Calculated properties

BaEu2Au2As2 (Immm) was studied in PBE, where its theoretical density equals 8.55 g/cm³, its energy relative to competing phases equals 61 meV atom⁻¹, its cohesion energy equals 3.52 eV/atom and its total density of states (TDOS) at EF equals 0.72 per eV per atom.
Within r²SCAN, Al4Li2O7 (C2/m, #12) is found to have a theoretical density of 3.64 g/cm³, an energy relative to competing phases of 92 meV atom⁻¹ and a cohesion energy of 5.90 eV/atom.
γ-LiFeO2 (I41/amd) was studied in r²SCAN+U, where its theoretical density equals 4.40 g/cm³. Experiment gives LiFeO2 (cubic, Fm-3m) a density of 4.368 g/cm³ (single crystal).
Within r²SCAN, cubic cesium perchlorate is found to have a theoretical density of 3.14 g/cm³, an energy relative to competing phases of 32 meV atom⁻¹ and a cohesion energy of 2.96 eV/atom. As measured, CsClO4 (phase not stated) has a density of 3.327 g/cm³ (277 K, orthorhombic).
MnLiH2 (R-3m, #166) was studied in r²SCAN, where its theoretical density equals 3.29 g/cm³, its cohesion energy equals 2.52 eV/atom and its total density of states (TDOS) at EF equals 0.133 per eV per atom.
Cs2CrO4 (C2/m) was studied in PBE, where its theoretical density equals 3.96 g/cm³, its energy relative to competing phases equals 22 meV atom⁻¹ and its cohesion energy equals 4.61 eV/atom. In experiments on Cs2CrO4 (phase not stated), the density is 4.237 g/cm³ (orthorhombic).
Within r²SCAN+D4, RhTeI (C2/m, #12) is found to have a theoretical density of 7.01 g/cm³ and an energy relative to competing phases of -13 meV atom⁻¹.
Within r²SCAN+rVV10, Hg2As2O3 (I213, #199) is found to have a theoretical density of 6.69 g/cm³, an energy relative to competing phases of 122 meV atom⁻¹, a cohesion energy of 3.11 eV/atom and a total density of states (TDOS) at EF of 0.01 per eV per atom.
W2Cu3Cl9 (P1, #1) was studied in r²SCAN+rVV10, where its theoretical density equals 5.01 g/cm³, its energy relative to competing phases equals 62 meV atom⁻¹ and its cohesion energy equals 3.75 eV/atom.
OsSi4As4 (P1, #1) was studied in r²SCAN, where its theoretical density equals 5.89 g/cm³, its energy relative to competing phases equals 36 meV atom⁻¹ and its cohesion energy equals 4.45 eV/atom.
Within r²SCAN, FeAl2CrO6 (R3) is found to have a theoretical density of 4.67 g/cm³, an energy relative to competing phases of 37 meV atom⁻¹ and a cohesion energy of 5.89 eV/atom.
Within r²SCAN, FeMn3Nb2 (C2, #5) is found to have a theoretical density of 7.91 g/cm³, an energy relative to competing phases of 10 meV atom⁻¹, a cohesion energy of 4.55 eV/atom and a total density of states (TDOS) at EF of 0.85 per eV per atom.
VFe3O6 (Pna21, #33) was studied in r²SCAN+U, where its theoretical density equals 4.89 g/cm³ and its energy relative to competing phases equals 30 meV atom⁻¹.
Within r²SCAN+rVV10, CuNaTe (F-43m, #216) is found to have a theoretical density of 5.57 g/cm³, an energy relative to competing phases of 101 meV atom⁻¹ and a cohesion energy of 3.09 eV/atom.
W2VNaO8 (P1, #1) was studied in r²SCAN+U, where its theoretical density equals 6.83 g/cm³.
silicon diarsenide (P-31m, #162) was studied in r²SCAN+rVV10, where its theoretical density equals 4.43 g/cm³, its cohesion energy equals 3.64 eV/atom and its total density of states (TDOS) at EF equals 0.117 per eV per atom. When SiAs2 (Pbam) is measured, the density is 4.3 g/cm³.
Within r²SCAN+rVV10, RbCoMn3O8 (Cm) is found to have a theoretical density of 5.41 g/cm³ and a cohesion energy of 5.00 eV/atom.
TlInSb2O8 (Imm2) was studied in r²SCAN+rVV10, where its theoretical density equals 7.63 g/cm³ and its cohesion energy equals 4.27 eV/atom.
PbB2O3F2 (Pba2) was studied in r²SCAN+rVV10, where its theoretical density equals 6.20 g/cm³ and its cohesion energy equals 5.86 eV/atom.
PbLu3B (Pm-3m, #221) was studied in r²SCAN, where its theoretical density equals 10.60 g/cm³, its energy relative to competing phases equals 5 meV atom⁻¹, its cohesion energy equals 4.94 eV/atom and its total density of states (TDOS) at EF equals 0.23 per eV per atom.
GaYI (P-3m1, #164) was studied in r²SCAN+D4, where its theoretical density equals 5.46 g/cm³, its energy relative to competing phases equals -65 meV atom⁻¹ and its total density of states (TDOS) at EF equals 0.20 per eV per atom.
Within r²SCAN, AcLi2Si2 (I4/mmm, #139) is found to have a theoretical density of 4.62 g/cm³, an energy relative to competing phases of 21 meV atom⁻¹, a cohesion energy of 3.70 eV/atom and a total density of states (TDOS) at EF of 0.31 per eV per atom.
Mn4CoS8 (C2/m, #12) was studied in PBEsol, where its theoretical density equals 4.98 g/cm³ and its total density of states (TDOS) at EF equals 0.31 per eV per atom.
Within r²SCAN, MoGdO4Cl (C2/m, #12) is found to have a theoretical density of 4.70 g/cm³ and a cohesion energy of 5.90 eV/atom.